First-principles data

According to r2SCAN+DMFT at 600 K, paramagnetic, with an assumed rate for phonons, TiRu3O8 (Immm) has a ρ(T = 600 K) calculated within DMFT of 255 μΩ·cm. According to r2SCAN+DMFT at 600 K with a fixed double counting, paramagnetic, with an assumed rate for phonons, Fe3GeTe2 (P63/mmc) (double counting: fixed, bands: r2scan, kelvin: 600) has a ρ(T = 600 K) calculated within DMFT of 251 μΩ·cm. According to r2SCAN+DMFT at 600 K with a fixed double counting, paramagnetic, with an assumed rate for phonons, Ti5V2MnFe16Si8 (I4/mmm) (double counting: fixed, bands: r2scan, kelvin: 600) (remark: with mostly assumed scattering) has a ρ(T = 600 K) calculated within DMFT of 1128 μΩ·cm and a DMFT Seebeck coefficient at 600 K of -68 μV K⁻¹. According to r2SCAN+DMFT at 600 K with a fixed double counting, paramagnetic, with an assumed rate for phonons, MnAg7 (Fm-3m) (double counting: fixed, bands: r2scan, kelvin: 600) has a ρ(T = 600 K) calculated within DMFT of 40 μΩ·cm and a DMFT Seebeck coefficient at 600 K of 34 μV K⁻¹. According to r2SCAN+DMFT at 600 K, paramagnetic, with an assumed rate for phonons, Ba4CrHfMo2O12 (R-3m) (double counting: following, bands: r2scan, kelvin: 600) has a ρ(T = 600 K) calculated within DMFT of 603 μΩ·cm and a DMFT Seebeck coefficient at 600 K of -14 μV K⁻¹. At the r2SCAN+DMFT at 600 K with a fixed double counting, paramagnetic, with an assumed rate for phonons level, Mn3Sb (I4/mmm) shows a ρ(T = 600 K) calculated within DMFT of 222 μΩ·cm and a DMFT thermopower in the paramagnetic state at 600 K of -1 μV K⁻¹. According to r2SCAN+DMFT at 600 K with a fixed double counting, paramagnetic, with an assumed rate for phonons, FeCo2B (Pnma) has a ρ(T = 600 K) calculated within DMFT of 91 μΩ·cm. At the r2SCAN+DMFT at 600 K with a fixed double counting, paramagnetic, with an assumed rate for phonons level, CaFeC (P42/nnm) (double counting: fixed, bands: r2scan, kelvin: 600) shows a ρ(T = 600 K) calculated within DMFT of 156 μΩ·cm. At the r2SCAN+DMFT at 600 K, paramagnetic, with an assumed rate for phonons level, NaNi4O5 (C2/m) (double counting: following, bands: r2scan, kelvin: 600) shows a ρ(T = 600 K) calculated within DMFT of 405 μΩ·cm. According to r2SCAN+DMFT at 600 K, paramagnetic, with an assumed rate for phonons, Cr3N2 (I4/mmm) (double counting: following, bands: r2scan, kelvin: 600) has a ρ(T = 600 K) calculated within DMFT of 137 μΩ·cm and a DMFT Seebeck coefficient at 600 K of -5 μV K⁻¹. At the r2SCAN+DMFT at 600 K with a fixed double counting, paramagnetic, with an assumed rate for phonons level, Cr2Co2Rh2Ga7 (R-3m) (double counting: fixed, bands: r2scan, kelvin: 600) shows a ρ(T = 600 K) calculated within DMFT of 143 μΩ·cm and a DMFT Seebeck coefficient at 600 K of 17 μV K⁻¹. At the r2SCAN+DMFT at 600 K with a fixed double counting, paramagnetic, with an assumed rate for phonons level, RaFe2As2 (I4/mmm) (double counting: fixed, bands: r2scan, kelvin: 600) shows a ρ(T = 600 K) calculated within DMFT of 308 μΩ·cm. According to r2SCAN+DMFT at 600 K with a fixed double counting, paramagnetic, with an assumed rate for phonons, TiV3Mn6Fe8Si6 (Pmmm) (double counting: fixed, bands: r2scan, kelvin: 600) has a ρ(T = 600 K) calculated within DMFT of 844 μΩ·cm and a DMFT thermopower in the paramagnetic state at 600 K of -86 μV K⁻¹. At the r2SCAN+DMFT at 600 K with a fixed double counting, paramagnetic, with an assumed rate for phonons level, Co7Pt (Fm-3m) (remark: with mostly assumed scattering) shows a ρ(T = 600 K) calculated within DMFT of 21 μΩ·cm. At the r2SCAN+DMFT at 600 K with a fixed double counting, paramagnetic, with an assumed rate for phonons level, FeSn (P4/mmm) (double counting: fixed, bands: r2scan, kelvin: 600) (remark: with mostly assumed scattering) shows a ρ(T = 600 K) calculated within DMFT of 61 μΩ·cm. According to r2SCAN+DMFT at 600 K, paramagnetic, with an assumed rate for phonons, NiPtO2 (R-3m) (double counting: following, bands: r2scan, kelvin: 600) (remark: with mostly assumed scattering) has a ρ(T = 600 K) calculated within DMFT of 23 μΩ·cm. At the r2SCAN+DMFT at 600 K with a fixed double counting, paramagnetic, with an assumed rate for phonons level, Mn6Fe7 (R-3m) shows a ρ(T = 600 K) calculated within DMFT of 112 μΩ·cm and a DMFT thermopower in the paramagnetic state at 600 K of -6 μV K⁻¹.